Relaxed structures from a DFT study of ZrCp(NMe2)3 adsorbed on amorphous HfO2 with 6.7 OH per nm²

They can include metastable forms and reference structures, such as a clean host or a free molecule. Learned potentials proposed many of the starting structures, and made any amorphous part.

A slab (C11H37Hf28N3O63Zr), relaxed in r2SCAN+rVV10 with the first 49 atoms held:
143
Lattice="11.0452 0 0 -0.3012 10.8186 0 0 0 37" pbc="T T F"
H 3.936 6.808 5
O 4.146 7.473 5.655
H 0.503 1.544 6.021
H 2.618 3.776 6.006
O 1.034 0.885 6.479
O 1.971 3.436 6.627
H 6.892 8.544 6.691
O 1.544 9.102 6.869
O 9.528 8.735 7.066
Hf 3.057 7.979 7.209
H 4.377 10.627 7.22
O 2.018 6.307 7.3
O 4.565 9.685 7.311
O 6.901 8.257 7.61
Hf -0.088 9.996 7.559
O 10.165 4.413 7.75
Hf 2.333 1.742 7.914
O 4.261 1.958 7.916
Hf 1.026 4.792 7.981
H 6.879 6.044 7.958
O 9.872 0.572 8.287
O 6.962 5.309 8.578
O 7.571 2.533 8.751
Hf 8.725 8.243 8.782
O 1.72 0.124 8.932
Hf 5.617 9.168 9.042
O 1.548 3.061 9.13
Hf 8.717 4.309 9.109
O 3.958 7.954 9.117
Hf 5.618 2.347 9.356
O 9.403 6.454 9.389
O 10.53 9.066 9.431
O 5.564 0.263 9.567
Hf 8.797 1.012 9.78
O 7.66 9.826 9.836
O 0.983 5.385 9.872
O 5.046 4.194 9.951
O 6.887 7.56 9.973
O 9.74 2.813 10.215
Hf 6.206 5.764 10.69
O 1.466 8.172 10.661
Hf 0.733 10.249 10.7
Hf -0.152 6.857 10.828
Hf 0.517 3.438 10.92
O 7.726 4.499 10.956
O 4.279 2.079 11.061
O 6.846 1.814 11.203
Hf 3.387 7.977 11.179
O 5.192 9.052 11.168
O 9.968 0.185 11.264
O 1.005 1.496 11.363
O 4.174 6.138 11.356
Hf 5.152 0.307 11.65
O 10.28 5.045 11.602
O 2.783 10.188 11.576
Hf 4.036 3.945 11.802
O 9.414 8.111 11.813
Hf 7.381 8.696 11.75
O 2.058 4.095 12.152
O 6.778 6.887 12.452
O 6.698 10.466 12.493
Hf 7.433 3.168 12.595
O 5.789 4.365 12.604
O 0.439 9.912 12.737
O 0.41 6.85 12.92
Hf 10.761 1.067 12.999
O -0.052 3.15 13.186
O 8.83 1.767 13.314
O 3.013 8.097 13.256
O 4.465 0.084 13.56
O 3.83 2.75 13.615
Hf 10.26 5.14 13.59
Hf 10.151 8.621 13.756
Hf 2.251 10.088 13.763
O 8.29 4.725 13.855
O 7.901 8.745 13.879
O 6.466 1.917 13.991
H 5.564 5.197 14.012
O 1.529 1.216 14.097
Hf 1.894 3.326 14.069
Hf 7.837 0.19 14.159
O 3.226 5.169 14.318
Hf 7.496 6.668 14.358
Hf 1.923 6.799 14.364
O 9.57 10.529 14.391
O 9.531 6.844 14.617
O 0.775 4.976 14.845
Hf 4.728 1.568 14.941
O 5.752 5.644 14.886
O 0.987 8.622 14.868
O 6.462 0.172 15.747
O 3.097 10.798 15.704
O 2.903 3.074 15.99
H 6.33 3.387 16.107
Hf 4.159 4.969 16.141
O 5.392 3.196 16.216
O 2.862 6.709 16.24
O 7.204 7.354 16.276
H 5.952 10.203 16.262
H 2.778 0.057 16.435
H 7.968 7.724 16.723
H 2.431 2.815 16.788
H 2.778 7.302 16.989
H 4.476 8.602 16.976
H 6.174 6.506 17.08
O 5.432 5.949 17.462
H 1.462 5.661 18.038
C 4.374 8.672 18.049
H 1.421 3.904 18.081
N 3.364 4.777 18.297
H 7.368 5.017 18.33
H 3.619 2.646 18.408
H 2.161 8.489 18.382
C 1.92 4.791 18.51
H 6.477 8.926 18.72
C 3.165 8.565 18.784
C 3.907 3.569 18.937
H 5.001 3.587 18.943
H 8.445 6.237 19.035
C 5.429 8.845 18.968
C 7.698 5.458 19.268
Zr 4.651 6.435 19.402
H 1.674 4.793 19.579
H 8.222 4.685 19.85
H 3.555 3.479 19.968
N 6.58 5.99 20.017
C 3.484 8.683 20.157
C 4.875 8.859 20.27
H 2.785 8.664 20.977
H 1.98 6.665 21.123
H 7.742 7.361 21.144
N 3.859 5.701 21.22
H 5.424 8.974 21.192
C 7.051 6.514 21.285
H 5.442 4.381 21.638
C 2.57 6.036 21.791
H 7.596 5.746 21.853
H 6.219 6.849 21.905
H 1.971 5.133 21.99
C 4.488 4.699 22.058
H 3.853 3.805 22.176
H 2.669 6.564 22.755
H 4.67 5.084 23.075
